Within GGA-PBEsol, MgAu5Hg2 (space group I4/mmm) is found to have a density of 16.34 g/cm³, a mean distance to the nearest neighbour of 2.875 Å, a lattice constant a of 4.170 Å and a mean distance from the Hg site to its 12 nearest neighbours of 2.995 Å.